Compound; Symmetry; Theory; Result
La2RhCu2 intermetallic; C2/m, No. 12; r2SCAN; "interband ε2 at 0.5 eV 72; interband ε2 at 0.75 eV 44; interband ε2 at 1 eV 29; interband ε2 at 1.25 eV 25; interband ε2 at 1.5 eV 24; interband ε2 at 2 eV 18"
Sr2MgAu4Ga3 intermetallic; P-4m2, No. 115; r2SCAN; "interband ε2 at 3 eV 6.0; interband ε2 at 5 eV 5.6"
Sr2PdPtAl4 intermetallic; Amm2, No. 38; r2SCAN; "interband ε2 at 3 eV 8.4; interband ε2 at 5 eV 4.6"
ScAlSi; Cmcm; r2SCAN; "interband ε2 at 3 eV 19; interband ε2 at 5 eV 11"